DFT results

| crystal | space group | case | functional | remark | formation enthalpy [eV/atom] |
|---|---|---|---|---|---|
| Hf3Zr2CN4 | R3m | - | GGA-PBEsol | - | -1.81 |
| Hf$_{2}$ZrWC$_{4}$ | No. 12 | - | DFT-LDA | doubtful: it includes the strain energy of another functional's geometry | -0.74 |
| Ag$_{2}$HN | No. 160 | - | PBE+D3(BJ) | - | 0.66 |
| CuBiCl$_{4}$ | No. 65 | - | r2SCAN meta-GGA | - | -0.90 |
| ZrSi$_{5}$Ge$_{6}$ | No. 156 | - | PET-MAD-S 1.6 (machine-learned potential) | - | 0.09 |
| ZrPtSe2Te2 | - | sheet | DFT-LDA | doubtful: it includes the strain energy of another functional's geometry | -0.65 |
| W2S3Se | P-6m2 | P-6m2 order with 15% unlike pairs | SevenNet-0 (machine-learned potential) | doubtful: it includes the strain energy of another functional's geometry | -0.80 |
| AlB$_{3}$N$_{3}$P | No. 25 | - | PET-OMat-S+D3(BJ) (machine-learned potential) | - | -0.59 |